With DFT (r2SCAN), we obtain for a single layer of NbOI2-type NbOCl2 (in a form with the cell's two metals shifted opposite ways, on the polar form's lattice) (remark: not checked against measurements) an energy relative to the polar form of 10.32 meV per 8-atom cell.